Computed values

With r2SCAN, we obtain for WMoSiGe3 in Cm (+0.5% uniaxial strain along [100]) a longest Ge bond length in the first coordination shell of 2.756 angstrom and an average lateral strain of -0.086 %.
Calculations on Au1 Mo1 Ni1 Ti1 in P4mm with r²SCAN-L yield a cell volume per atom of 15.1 A^3/atom.
With LDA, we obtain for In2Al2AsSb3 in Pmm2 a hole effective mass mh* harmonically averaged over directions of 0.085 mₑ.
With optB86b-vdW, we obtain for C1 Ge2 in I-4m2 a computed bandgap of 0.00 eV.
With r2SCAN, we obtain for Cs1 I4 Li2 Rb1 in Imm2 ((100) plane strained biaxially by +2%) (remark: without LO-TO splitting) a highest optical phonon frequency at Γ of 315 cm-1.
With r2SCAN, we obtain for Ca1 I1 O6 Rh1 in P312 (remark: without LO-TO splitting) a highest optical phonon frequency at Γ of 673 cm-1.
Calculations on Ca1 In1 Mg1 in P4/nmm (at a pressure of 1 GPa) with r2SCAN yield a lowest zone-centre optic mode frequency (negative when imaginary) of 75.25 cm-1.
With rVV10, we obtain for Ge3 S2 Se4 in P-3m1 (remark: without LO-TO splitting) a highest optical phonon frequency at Γ of 329 cm-1.
With r2SCAN, we obtain for Al3 Mn5 in Im-3m an average DOS within approximately ±0.2 eV of the Fermi level of 0.668 states/eV per atom, a spin polarisation in the vicinity of the Fermi level of -35.95 % and a largest on-site spin moment of 3.644 Bohr magnetons.
Calculations on Os1 Te1 Ti1 in F-43m with PBEsol yield a cell volume per atom of 19.1 A^3/atom.
Calculations on Br1 Cl4 I3 N4 in P-1 with HSE06+D3(BJ) yield a bulk modulus of 6 GPa.
Calculations on P2 V3 Zr1 in I4mm with PET-OMat-S (machine-learned potential) yield a c44 of 90.10 GPa and an isotropic Poisson ratio (VRH) of 0.296.